Calculated properties

[vdW-DF-cx] Na₅LiF₆ in No. 164, neutral F vacancy (site 2 of 3), 36-site supercell, all Δμ = 0 relative to the elemental phases (remark: doubtful: it includes the strain energy of another functional's geometry): formation energy = 6.8 eV
[PET-OMat-S+D3(BJ) (machine-learned potential)] Pb2AlNbO6 in Pm, neutral Pb vacancy, 30-atom cell, from the pure elements: formation energy = 4.2 eV
[PET-OMat-S (machine-learned potential)] ordered Si₁.₅Ge₀.₅C in No. 4, neutral Ge vacancy, 24-site supercell, all Δμ = 0 relative to the elemental phases: formation energy = 1.1 eV
[MACE-MPA-0 (machine-learned potential)] FeB-type TiSi in Pnma, neutral Ti vacancy, 32-atom cell, Ti-rich: formation energy = 3.0 eV